formula, symmetry, case, functional, workfunction [eV]
HfPd2P2 (hafnium palladium phosphide), P-3m1, "(11-20) slab, thickness t = 7.8 Å", LDA, 5.1